compound; symmetry; functional; result
AgBiPdF6; P42nm; r²SCAN; "m_h (∥ ab) 16 m_0; m*_h,∥c 5.5 m_0"
Sc2CoCuC; P4/mmm; r²SCAN; "R at λ = 450 nm 44 %; R at λ = 550 nm 45 %; R at λ = 633 nm 42 %; R at λ = 650 nm 42 %"
Sr2La2MgTi3O12; P21/c; r²SCAN; "O 2p orbital occupancy per atom 5.0; centre of gravity of the occupied O 2p states with respect to the top of the valence band -2.15 eV"
Ag2ZnGa3; C2/m; r²SCAN; ρ × λ (worst axis) 13.6 ×10⁻¹⁶ Ω m²
V3P; I-4; r²SCAN; "unscreened free-carrier plasma energy ħω_p 1.68 eV; minimum unscreened ħω_p over polarizations 1.61 eV; lowest plasmon excitation energy 21.83 eV; solar absorptivity of the opaque material 38 %; visible light transmission (VLT) through a 10 nm film 16 %; bandwidth of hyperbolic dispersion 0.00 eV"
MgFePdPt; F-43m; r²SCAN; E_f -0.5 eV atom⁻¹
Eu2Sn; P63/mmc; r²SCAN; cell volume per atom 32 Å^3/atom
Sc3NbN4; Cmmm; r²SCAN; "Drude plasma energy ħΩ_p 5.20 eV; √⟨v_F²⟩ 6.95 ×10⁵ m/s; bulk resistivity × electron mean free path 13.2 ×10⁻¹⁶ Ω m²; minimum plasma frequency 4.68 eV; largest intraband plasma frequency 5.50 eV; ρλ product along the best axis 12.0 ×10⁻¹⁶ Ω m²"